First-principles data

Crystal	Space group	System	Functional	Lowest optical phonon at the zone centre (negative if imaginary) [cm⁻¹]
tetragonal intermetallic CoNiAl2	#123	cell parameters taken from CoNiZn2	DFT (PBEsol)	157.3
tetragonal Ba2TaSnO6 (barium tantalum tin oxide)	#123	+0.75% [110] uniaxial strain	MACE-MPA-0 (machine-learned potential)	-75.31